| formula | system | method | remark | result |
|---|---|---|---|---|
| CH* → C* + H* on Mo(111) | - | optB88-vdW//rev-vdW-DF2 | the same calculation in rev-vdW-DF2 missed its lab check | activation barrier from the adsorbed reactant 0.84 eV |
| the reaction SiH2Cl* → SiHCl* + H* on Rh(211) | - | r2SCAN+rVV10//rev-vdW-DF2 | the same calculation in rev-vdW-DF2 missed its lab check; a bond is so stretched that an adsorbate may be little more than its pieces; the slab's lower magnetic state isn't used | activation barrier from the adsorbed reactant 0.01 eV |
| MoOCl₄(a) → MoOCl₃(a) + Cl(a) on the Si-terminated (112) face of the tetragonal polymorph of MoSi₂ | - | r2SCAN+rVV10//rev-vdW-DF2 | the same calculation in rev-vdW-DF2 missed its lab check; the surface itself rearranges; the barrier may be too low, as DFT didn't follow the whole path; it probably has a faster way to split | activation barrier from the adsorbed reactant 0.17 eV; energy of the transition state relative to the gas-phase reactant -3.10 eV |
| the reaction Al(hfac)(CH3)* → Al(hfac)* + CH3* on Ru(0001) | hfac: hexafluoroacetylacetonate | rev-vdW-DF2 | this method missed its lab check | activation barrier from the adsorbed reactant 0.89 eV |